With r²SCAN+rVV10, we obtain for I4/mcm Fe2B(001) on I-42m Cu2ZnGeS4(001) a shortest interatomic distance across the interface of 1.91 Å and an interface dipole potential step ΔV of 0.580 eV.
With r²SCAN+rVV10, we obtain for Ni(110) (Fm3̄m)/CsCl(110) (Pm3̄m) a shortest interatomic distance across the interface of 2.56 Å and an interface dipole potential step ΔV of 2.82 eV.
With r²SCAN+rVV10, we obtain for Au(111) (Fm3̄m)/Bi₂O₂Se(101) (I4/mmm), fit 2 a shortest interatomic distance across the interface of 2.71 Å and an interface dipole potential step ΔV of 1.17 eV.
Calculations on LaCuOS(001) (P4/nmm)/Si(100) (Fd3̄m), fit 2 with r²SCAN+rVV10 yield a shortest interatomic distance across the interface of 2.36 Å and an interface dipole potential step ΔV of -1.16 eV.
Calculations on HfC(100) (Fm3̄m)/Lu₂Si₂O₇(110) (C2/m) with r²SCAN+rVV10 yield a shortest interatomic distance across the interface of 2.19 Å and an interface dipole potential step ΔV of 0.532 eV.
Calculations on MoO₂(101̄) (P2₁/c)/Li₂S(110) (Fm3̄m) with r²SCAN+rVV10 yield a shortest interatomic distance across the interface of 1.83 Å and an interface dipole potential step ΔV of 0.346 eV.
With r²SCAN+rVV10, we obtain for Pnma SrRuO3(010) on P4mm BaTiO3(100) a shortest interatomic distance across the interface of 1.91 Å and an interface dipole potential step ΔV of -2.89 eV.
Calculations on Au(100) (Fm3̄m)/BaTe₃(001) (P4̄2₁m), fit 3 with r²SCAN+rVV10 yield a shortest interatomic distance across the interface of 2.75 Å and an interface dipole potential step ΔV of 0.147 eV.